Simulation summary

Task: estimate the PET-OMAD-S (machine-learned potential) result for Mg$_{2}$Ge$_{4}$TeS$_{2}$Se$_{3}$ in #8.
Answer: G$_{VRH}$ 23.90 GPa, Hill-averaged Young's modulus 62.88 GPa, highest Gamma-point phonon wavenumber of the calculated cell 271.6 cm^-1, Poisson's ratio from the Hill-averaged bulk and shear moduli 0.315, speed of sound (longitudinal, polycrystalline) 4.216 km s⁻¹ and shear sound speed (polycrystalline) 2.189 km s⁻¹

Task: estimate the PET-OMat-S (machine-learned potential) result for MgGeTe2 in R-3m.
Answer: G$_{VRH}$ 26.69 GPa, Hill-averaged Young's modulus 67.25 GPa, C$_{11}$ 82.72 GPa, C$_{12}$ 25.17 GPa, C$_{13}$ 32.20 GPa and C$_{33}$ 75.47 GPa

Task: estimate the SevenNet-l3i5 (machine-learned potential) result for SnY$_{2}$N in #166.
Answer: G$_{VRH}$ 42.67 GPa, Hill-averaged Young's modulus 112.6 GPa, C$_{11}$ 145.1 GPa, C$_{12}$ 68.36 GPa, C$_{13}$ 82.58 GPa and C$_{33}$ 193.2 GPa

Task: estimate the GGA-PBEsol result for Li$_{2}$CsSeCl in #107.
Answer: G$_{VRH}$ 11.58 GPa, Hill-averaged Young's modulus 28.77 GPa, C$_{11}$ 44.40 GPa, C$_{12}$ 5.56 GPa and C$_{13}$ 11.42 GPa

Task: estimate the PET-OMat-S (machine-learned potential) result for Ti$_{2}$W$_{5}$Ta in #139.
Answer: G$_{VRH}$ 48.58 GPa, Hill-averaged Young's modulus 135.8 GPa, C$_{11}$ 295.1 GPa, C$_{12}$ 183.5 GPa, C$_{13}$ 184.6 GPa and C$_{33}$ 307.3 GPa

Q: What does MACE-MPA-0 (machine-learned potential) give for silver indium telluride (AgInTe$_{2}$) in #160?
A: The G$_{VRH}$ is 7.20 GPa, the Hill-averaged Young's modulus is 20.18 GPa, the C$_{11}$ is 49.60 GPa, the C$_{12}$ is 31.10 GPa, the C$_{13}$ is 23.28 GPa and the C$_{33}$ is 54.37 GPa.

Task: estimate the PET-MAD-S 1.6 (machine-learned potential) result for In$_{4}$S$_{3}$ in #166.
Answer: G$_{VRH}$ 19.00 GPa, Hill-averaged Young's modulus 49.34 GPa, C$_{11}$ 74.45 GPa, C$_{12}$ 27.58 GPa, C$_{13}$ 31.07 GPa and C$_{33}$ 46.88 GPa

Task: estimate the PET-MAD-S 1.6 (machine-learned potential) result for AlZnZr$_{2}$ in #139.
Answer: G$_{VRH}$ 46.62 GPa, Hill-averaged Young's modulus 121.4 GPa, C$_{11}$ 148.9 GPa, C$_{12}$ 70.32 GPa, C$_{13}$ 86.33 GPa and C$_{33}$ 133.7 GPa

Task: estimate the SevenNet-l3i5+D3(BJ) (machine-learned potential) result for RbTaOBr4 in C2.
Answer: G$_{VRH}$ 10.91 GPa, Hill-averaged Young's modulus 27.17 GPa and Poisson's ratio from the Hill-averaged bulk and shear moduli 0.245

Q: What does PET-MAD-S 1.6 (machine-learned potential) give for Zn$_{3}$CuSc$_{3}$Si$_{2}$ in #189?
A: The G$_{VRH}$ is 65.45 GPa, the Hill-averaged Young's modulus is 158.6 GPa, the C$_{11}$ is 161.4 GPa, the C$_{12}$ is 35.76 GPa, the C$_{13}$ is 67.69 GPa and the C$_{33}$ is 162.5 GPa.

Task: estimate the GGA-PBEsol result for calcium metavanadate (CaV$_{2}$O$_{6}$) in #12.
Answer: G$_{VRH}$ 26.82 GPa, Hill-averaged Young's modulus 61.07 GPa, Poisson's ratio from the Hill-averaged bulk and shear moduli 0.138, speed of sound (longitudinal, polycrystalline) 4.599 km s⁻¹, shear sound speed (polycrystalline) 2.980 km s⁻¹ and Debye temperature from elastic constants 398.8 K

Q: What does PET-MAD-S 1.6 (machine-learned potential) give for Hg$_{2}$Zn$_{3}$Te$_{5}$ in #160?
A: The G$_{VRH}$ is 18.54 GPa, the Hill-averaged Young's modulus is 48.68 GPa, the C$_{11}$ is 69.76 GPa, the C$_{12}$ is 29.24 GPa, the C$_{13}$ is 27.32 GPa and the C$_{33}$ is 84.00 GPa.

Q: What does PET-MAD-S 1.6 (machine-learned potential) give for K2O in Pnma?
A: The G$_{VRH}$ is 14.50 GPa, the Hill-averaged Young's modulus is 37.16 GPa, the Poisson's ratio from the Hill-averaged bulk and shear moduli is 0.281, the speed of sound (longitudinal, polycrystalline) is 4.272 km s⁻¹, the shear sound speed (polycrystalline) is 2.357 km s⁻¹ and the Debye temperature from elastic constants is 288.2 K.

Task: estimate the MACE-MPA-0+D3(BJ) (machine-learned potential) result for Mg3PBrI2 in Pm.
Answer: G$_{VRH}$ 9.78 GPa, Hill-averaged Young's modulus 25.82 GPa, Poisson's ratio from the Hill-averaged bulk and shear moduli 0.319, speed of sound (longitudinal, polycrystalline) 3.300 km s⁻¹, shear sound speed (polycrystalline) 1.700 km s⁻¹ and Debye temperature from elastic constants 181.1 K

Q: What does SevenNet-l3i5+D3(BJ) (machine-learned potential) give for RhNbSi in #216?
A: The G$_{VRH}$ is 45.98 GPa, the Hill-averaged Young's modulus is 129.0 GPa, the C$_{11}$ is 268.7 GPa, the C$_{12}$ is 196.7 GPa, the C$_{44}$ is 54.14 GPa and the Poisson's ratio from the Hill-averaged bulk and shear moduli is 0.403.

Task: estimate the GGA-PBEsol result for Tl$_{2}$MgBaCl$_{6}$ in #148.
Answer: G$_{VRH}$ 7.42 GPa, Hill-averaged Young's modulus 20.01 GPa, C$_{11}$ 40.04 GPa, C$_{12}$ 23.65 GPa and C$_{13}$ 15.65 GPa

Task: estimate the r2SCAN meta-GGA result for TiGeO$_{4}$ in #65.
Answer: G$_{VRH}$ 132.8 GPa, Hill-averaged Young's modulus 336.5 GPa, Poisson's ratio from the Hill-averaged bulk and shear moduli 0.267, speed of sound (longitudinal, polycrystalline) 9.010 km s⁻¹ and shear sound speed (polycrystalline) 5.082 km s⁻¹

Q: What does PET-OMat-S (machine-learned potential) give for MgCuNi2C in P4/mmm?
A: The G$_{VRH}$ is 61.17 GPa, the Hill-averaged Young's modulus is 162.8 GPa, the C$_{11}$ is 321.0 GPa, the C$_{12}$ is 105.2 GPa, the C$_{13}$ is 81.44 GPa and the C$_{33}$ is 275.4 GPa.

Task: estimate the GGA-PBEsol result for AlTl$_{2}$LiCl$_{6}$ in #225.
Answer: G$_{VRH}$ 16.37 GPa, Hill-averaged Young's modulus 41.78 GPa, C$_{11}$ 49.62 GPa, C$_{12}$ 21.81 GPa and C$_{44}$ 18.26 GPa

Task: estimate the PET-OMat-S (machine-learned potential) result for AlPd$_{2}$Fe$_{2}$ in #166.
Answer: G$_{VRH}$ 50.01 GPa, Hill-averaged Young's modulus 134.4 GPa, C$_{11}$ 254.2 GPa, C$_{12}$ 116.2 GPa, C$_{13}$ 79.52 GPa and C$_{33}$ 240.5 GPa

Task: estimate the SevenNet-l3i5 (machine-learned potential) result for Al$_{2}$TiNi in #156.
Answer: G$_{VRH}$ 14.64 GPa, Hill-averaged Young's modulus 42.11 GPa, C$_{11}$ 116.8 GPa, C$_{12}$ 104.6 GPa, C$_{13}$ 101.4 GPa and C$_{33}$ 212.3 GPa

Task: estimate the PET-OMat-S (machine-learned potential) result for PbSrNa$_{2}$I$_{6}$ in #146.
Answer: G$_{VRH}$ 5.58 GPa, Hill-averaged Young's modulus 14.80 GPa, C$_{11}$ 20.67 GPa, C$_{12}$ 10.20 GPa, C$_{13}$ 11.47 GPa and C$_{33}$ 20.98 GPa

Task: estimate the PET-MAD-S 1.6 (machine-learned potential) result for Sc$_{4}$AsP$_{2}$Bi in #10.
Answer: G$_{VRH}$ 55.52 GPa, Hill-averaged Young's modulus 136.2 GPa, highest Gamma-point phonon wavenumber of the calculated cell 317.9 cm^-1, Poisson's ratio from the Hill-averaged bulk and shear moduli 0.227, speed of sound (longitudinal, polycrystalline) 5.506 km s⁻¹ and shear sound speed (polycrystalline) 3.274 km s⁻¹

Q: What does SevenNet-l3i5 (machine-learned potential) give for IrCsTe$_{2}$ in #166?
A: The G$_{VRH}$ is 18.08 GPa, the Hill-averaged Young's modulus is 48.19 GPa, the C$_{11}$ is 83.63 GPa, the C$_{12}$ is 30.76 GPa, the C$_{13}$ is 34.07 GPa and the C$_{33}$ is 68.28 GPa.

Q: What does vdW-DF3-opt2 give for V$_{2}$RbCsN$_{4}$ in #216?
A: The G$_{VRH}$ is 41.34 GPa, the Hill-averaged Young's modulus is 110.2 GPa, the highest Gamma-point phonon wavenumber of the calculated cell is 1050 cm^-1, the Poisson's ratio from the Hill-averaged bulk and shear moduli is 0.333, the speed of sound (longitudinal, polycrystalline) is 6.134 km s⁻¹ and the shear sound speed (polycrystalline) is 3.068 km s⁻¹.

Task: estimate the GGA-PBEsol result for NaCaCoH6 in F-43m.
Answer: G$_{VRH}$ 33.26 GPa, Hill-averaged Young's modulus 80.80 GPa, C$_{11}$ 91.77 GPa, C$_{12}$ 24.89 GPa and C$_{44}$ 33.14 GPa

Q: What does Stillinger-Weber (force field) give for Hg$_{4}$CdTe$_{5}$ in #119?
A: The G$_{VRH}$ is 15.44 GPa, the Hill-averaged Young's modulus is 41.31 GPa, the C$_{11}$ is 65.03 GPa, the C$_{12}$ is 27.50 GPa, the C$_{13}$ is 34.60 GPa and the C$_{33}$ is 57.84 GPa.
In the lab, Hg0.8Cd0.2Te (alloy, F-43m) shows a Young's modulus of 48.1 GPa (single crystal, (111) face, Bridgman-grown).

Task: estimate the PET-OMAD-S (machine-learned potential) result for BiZn$_{3}$I$_{3}$ in #6.
Answer: G$_{VRH}$ 9.08 GPa, Hill-averaged Young's modulus 23.08 GPa, Poisson's ratio from the Hill-averaged bulk and shear moduli 0.271, speed of sound (longitudinal, polycrystalline) 2.314 km s⁻¹, shear sound speed (polycrystalline) 1.298 km s⁻¹ and Debye temperature from elastic constants 132.0 K

Q: What does GGA-PBEsol give for Ca4P2O in I4/mmm?
A: The G$_{VRH}$ is 46.68 GPa, the Hill-averaged Young's modulus is 113.5 GPa, the C$_{11}$ is 148.8 GPa, the C$_{12}$ is 21.49 GPa and the C$_{13}$ is 31.86 GPa.

Q: What does GGA-PBEsol give for Mo$_{5}$W$_{3}$ in #115?
A: The G$_{VRH}$ is 141.7 GPa, the Hill-averaged Young's modulus is 367.1 GPa, the C$_{11}$ is 480.8 GPa, the C$_{12}$ is 227.0 GPa, the C$_{13}$ is 185.1 GPa and the C$_{33}$ is 529.1 GPa.

Q: What does PET-OMat-S+D3(BJ) (machine-learned potential) give for PbSi$_{7}$C$_{8}$ in #160?
A: The G$_{VRH}$ is 150.2 GPa, the Hill-averaged Young's modulus is 358.1 GPa, the C$_{11}$ is 417.8 GPa, the C$_{12}$ is 93.17 GPa, the C$_{13}$ is 60.01 GPa and the C$_{33}$ is 483.3 GPa.

Task: estimate the GGA-PBEsol result for bismuth oxyselenide (Bi$_{2}$O$_{2}$Se) in #139.
Answer: G$_{VRH}$ 34.45 GPa, Hill-averaged Young's modulus 91.38 GPa, C$_{11}$ 165.0 GPa, C$_{12}$ 78.53 GPa and C$_{13}$ 47.82 GPa
Experiment gives it a Young's modulus of 59.9 GPa.